Q: What does r2SCAN give for a randomly mixed alloy of Ta0.5Cr0.5 (space group Im-3m)?
A: The mean atomic volume is 15.5 A^3/atom.

Q: What does r²SCAN+rVV10 give for the (100) surface of Sr3Ge2As4 (space group P21/c) (ending in Sr (out of SrGe) over half a plane of As, Ge, 2 Sr, Ge (out of SrGe) and As)?
A: The energy separation of unfilled surface states below the conduction-band bottom is 0.93 eV and the scalar surface stress ½ Tr f (positive if tensile) is 0.3 N/m.